{"compound": "SnC₂N₂Te₂", "space_group": "P1̄", "method": "HLE16", "remark": "doubtful", "conduction-band effective mass [m_e]": 1.42}